We ran GW (G0W0 from PBEsol) on chalcopyrite-type NaPN₂ and found that its computed E_g^dir is 6.699 eV.
When ordered Si₀.₅Ge₁.₅N₂O (P1, No. 1) is calculated with GW (G0W0 from PBEsol), the computed E_g^dir is 5.059 eV.
We ran PBEsol on Sc₂Al₃B₃N₈ (Pm, No. 6) and found that its computed E_g^dir is 2.108 eV.
Experiment gives CdSe (P63mc) a band gap of 1.74 eV (α, 298 K). We ran PBE on wurtzite CdSe (P6₃mc, No. 186) (input geometry: Cmc2_1, No. 36) and found that its computed E_g^dir is 0.550 eV.
When GaAl₅N₆ (Pm, No. 6) is calculated with PBE0@PBE, the computed E_g^dir is 5.148 eV.
When ordered Hf₀.₅Zr₀.₅O₂ (Pc, No. 7) is calculated with vdW-DF2, the computed E_g^dir is 3.730 eV.
When ordered W₀.₂₅Mo₀.₇₅S₂ (Pmm2, No. 25) is calculated with GW (G0W0 from PBE), the computed E_g^dir is 2.012 eV.
When ordered Sc₀.₂₅In₀.₂₅Al₀.₅N (P4/mmm, No. 123) is calculated with PBEsol, the computed E_g^dir is 0.923 eV.
When AlBAs₂ (R3m, No. 160) is calculated with HSE03, the computed E_g^dir is 1.230 eV.
We ran PBEsol on La₂BiAlO₆ (C2/m, No. 12) and found that its computed E_g^dir is 3.008 eV.
When PbSiS₃ (R3c, No. 161) (ε = +2% along [0001], all other strain components zero) is calculated with HSE06, the computed E_g^dir is 2.214 eV.
We ran PBE on CaLa₂SnO₆ (R-3, No. 148) and found that its computed E_g^dir is 4.191 eV.
We ran PBE0 on antiperovskite Sr₃SnO and found that its computed E_g^dir is 0.343 eV.
When ordered Cd₀.₅Zn₀.₅S (P3m1, No. 156) ((0001) in-plane biaxial strain of +0.5%) is calculated with HSE06@PBE, the computed E_g^dir is 2.370 eV.
When a two-dimensional (2D) nanosheet of PbCl₂ (uniaxial Δa/a_0 = +1% at fixed transverse dimensions, with a the shortest lattice vector) is calculated with HSE06, the computed E_g^dir is 4.743 eV.
We ran PBE on GeSi5N8 (Pm) (+1% uniaxial strain along [010]) and found that its computed E_g^dir is 4.017 eV.
We ran HSE06 on SnSiO4 (Cmmm) and found that its computed E_g^dir is 3.999 eV.
When Sr₂HfSnO₆ (I4/m, No. 87) is calculated with PBE0@PBE, the computed E_g^dir is 6.338 eV.
We ran HSE06@PBE on ordered LiBa₀.₅Sr₀.₅H₃ (P4/mmm, No. 123) and found that its computed E_g^dir is 2.988 eV.
We ran HSE06@PBE on InGaAlP3 (P3m1) (-2% biaxial strain in the (0001) plane) and found that its computed E_g^dir is 1.899 eV.
We ran HSE03 on YLuAl2O6 (P21/c) and found that its computed E_g^dir is 4.286 eV.
Measurements on SiC (F-43m) find a smallest direct gap of 6.0 eV (3C, 298 K). When 3C-SiC is calculated with B3PW91, the computed E_g^dir is 6.368 eV.
As measured, unstrained SrTiO3 (cubic perovskite, Pm-3m) has a smallest direct gap of 3.75 eV (Γ-Γ). When cubic perovskite SrTiO₃ (ε = +1.6% along [111], all other strain components zero) is calculated with PBEsol, the computed E_g^dir is 2.100 eV.
When Be₂Zn₃Se₂Te₃ (R3m, No. 160) is calculated with HSE06, the computed E_g^dir is 1.784 eV.